## ZnNi₂Co (R-3m, No. 166)
HSE06 results
electronic DOS in a window of about ±0.2 eV centered on the Fermi energy: 0.495 states/eV per atom
electron spin polarization in an energy window around E_F: -53.99 %
maximum spin magnetic moment on a single atom: 2.121 Bohr magnetons

## ordered Mg₀.₇₅Zn₀.₂₅O (P4/nmm, No. 129), (100) surface, 4.5 Å film
PBEsol results
surface energy γ: 2.25 J m-2